Calculations on gaseous InOI (name: iodooxoindium) with ωB97M-V//ωB97X-D3(BJ) yield an In(5s) character of the attached electron's orbital at the anion's equilibrium geometry of 42 %, an I(5p) character of the attached electron's orbital at the anion's equilibrium geometry of 26 %, an In(5p) character of the attached electron's orbital at the anion's equilibrium geometry of 17 %, an O(2p) character of the attached electron's orbital at the anion's equilibrium geometry of 10 %, a residual weight of the relaxed anion's extra-electron orbital after projecting out the occupied free-atom shells of 6 % and an rms radius of the added electron's orbital at the anion equilibrium geometry of 2.3 Å.

Calculations on gaseous InF2(OH) (name: difluoro(hydroxo)indium) with ωB97M-V//ωB97X-D3(BJ) yield an In(5s) character of the attached electron's orbital at the anion's equilibrium geometry of 46 %, an In(5p) character of the attached electron's orbital at the anion's equilibrium geometry of 21 %, a F(2p) character of the attached electron's orbital at the anion's equilibrium geometry of 13 %, an O(2p) character of the attached electron's orbital at the anion's equilibrium geometry of 10 %, a residual weight of the relaxed anion's extra-electron orbital after projecting out the occupied free-atom shells of 8 % and an rms radius of the added electron's orbital at the anion equilibrium geometry of 1.9 Å.

With ωB97M-V//ωB97X-D3(BJ), we obtain for gaseous InF3 (name: indium trifluoride) an In(5s) character of the attached electron's orbital at the anion's equilibrium geometry of 50 %, a F(2p) character of the attached electron's orbital at the anion's equilibrium geometry of 22 %, an In(5p) character of the attached electron's orbital at the anion's equilibrium geometry of 20 %, a residual weight of the relaxed anion's extra-electron orbital after projecting out the occupied free-atom shells of 7 % and an rms radius of the added electron's orbital at the anion equilibrium geometry of 1.8 Å.

With ωB97M-V//ωB97X-D3(BJ), we obtain for gaseous InCl2(PH3) (name: dichloro(phosphine)indium) an In(5s) character of the attached electron's orbital at the anion's equilibrium geometry of 47 %, a Cl(3p) character of the attached electron's orbital at the anion's equilibrium geometry of 34 %, an In(5p) character of the attached electron's orbital at the anion's equilibrium geometry of 14 % and an rms radius of the added electron's orbital at the anion equilibrium geometry of 2.2 Å.